DFT results

1. CeSI(001) slab (space group Pbca), 11.1 Å film: PBEsol largest atomic spin magnetic moment 0.962 μB
2. K2CoF6 (space group Fm-3m): TASK largest atomic spin magnetic moment 3.532 μB
3. NpSeO5 (space group P2_1/m), 2D sheet, 1 layer: TM largest atomic spin magnetic moment 1.097 μB
4. CuSiO3 (space group Pmma): optB86b-vdW (remark: not the ground state) largest atomic spin magnetic moment 0.638 μB
5. NbGaF6 (space group P312), neutral Ga_i, 24-atom cell: HISS (remark: doubtful: differences from other cells or methods may come from unequal k-meshes, smearings or other settings) largest atomic spin magnetic moment 0.553 μB
6. Y2MnSnO6 (space group R3): SOGGA largest atomic spin magnetic moment 4.400 μB
7. AlNbO4 (space group F-43m), P_O, 1 in 16: PBEsol (remark: doubtful: differences from other cells or methods may come from unequal k-meshes, smearings or other settings) largest atomic spin magnetic moment 0.453 μB
8. HfMn (space group Fd-3m), Ti substituting for Hf, 1 in 12: r²SCAN (remark: doubtful: two programs disagree under PBEsol) largest atomic spin magnetic moment 3.311 μB
9. CuCoNiO4 (space group Imma), Cl_O (next to 1 Co, 1 Cu and 2 Ni), 1 in 16: HSE06 (remark: doubtful: the cells may be in different spin or electronic states, so their differences needn't come from the stated change) largest atomic spin magnetic moment 1.478 μB
10. Cs2MnBr6 (space group Fm-3m): HSE06 largest atomic spin magnetic moment 3.596 μB
11. scheelite-type SrMoO4 (space group I4_1/a), H_O, 6.25% H: HISS (remark: doubtful: differences from other cells or methods may come from unequal k-meshes, smearings or other settings) largest atomic spin magnetic moment 0.486 μB
12. KH2MnPO5(100) slab (space group Pmn2_1), 5.7 Å film: r²SCAN (remark: not the ground state) largest atomic spin magnetic moment 4.505 μB